Sr₂Zn (space group I4/mmm) | DFT-r2SCAN | formation enthalpy: -0.13 eV per atom
C₂₆H₂₄Cl₂N₈NiO₁₀S₂ (space group P1̄) | r2SCAN+rVV10 | formation enthalpy: -0.09 eV per atom
FrLiCdO2 (space group C2/m) | DFT-r2SCAN | formation enthalpy: -1.42 eV per atom
ScHfPtCu (space group F-43m) | DFT-r2SCAN | formation enthalpy: -0.71 eV per atom
YAmN₂ (space group R3̄m) | DFT-r2SCAN | formation enthalpy: -1.60 eV per atom
Cu₂TaS₄ (space group P4̄2m) | r2SCAN+rVV10 | formation enthalpy: -0.63 eV per atom
C₂₀H₃₆NiS₈ (space group P1̄) | r2SCAN+rVV10 | formation enthalpy: -0.12 eV per atom
La₂RhZn₁₆ (space group R3m) | DFT-r2SCAN | formation enthalpy: -0.33 eV per atom
La₅Fe₂Cu (space group I4/mcm) | DFT-r2SCAN | formation enthalpy: 0.10 eV per atom
ZrRhPdZn (space group I-4m2) | DFT-r2SCAN | formation enthalpy: -0.76 eV per atom
Ba₄AlGe₃ (space group Pmm2) | DFT-r2SCAN | formation enthalpy: -0.61 eV per atom
Sr₈Cu₈O₁₇ (space group C2/m) | DFT-r2SCAN | formation enthalpy: -1.87 eV per atom
Y₃CrB₇ (space group Cmcm) | DFT-r2SCAN | formation enthalpy: -0.64 eV per atom
SrZnP (space group Pnma) | DFT-r2SCAN | formation enthalpy: -0.82 eV per atom
TaCu₅Zn₄ (space group P4/mmm) | DFT-r2SCAN | formation enthalpy: -0.07 eV per atom
C₂₂H₁₄O (space group P1̄) | r2SCAN+rVV10 | formation enthalpy: -0.01 eV per atom